the gas-phase reaction Ru(CO)4(PF3) → Ru(CO)4 + PF3 was studied in a collision-limit estimate on ωB97M(2)//PBE0-D3(BJ) (remark: not checked against measurements), where its common logarithm of an upper bound on the high-pressure-limit rate constant in s⁻¹ at 200 °C equals 1.9, its common logarithm of an upper bound on the high-pressure-limit rate constant in s⁻¹ at 300 °C equals 4.8 and its common logarithm of an upper bound on the high-pressure-limit rate constant in s⁻¹ at 400 °C equals 6.9.